formula; space group; functional; result
hexagonal ZrRh6Si4; P-6m2; PBEsol; "ωln 18.6 meV; λ × mean-squared phonon energy 154 meV²"
cubic thallium indium selenide; Fd-3m; derived from perturbation theory for the dielectric response (r²SCAN); "maximum refractive index n over all polarization directions 3.85; ⟨Z*⟩(In) 4.87 e"
monoclinic ZrPO3N; C2/m; r²SCAN+D4; E_f -2.65 eV atom⁻¹
tetragonal KMnSb; P4/nmm; r²SCAN+rVV10; E_f -0.54 eV atom⁻¹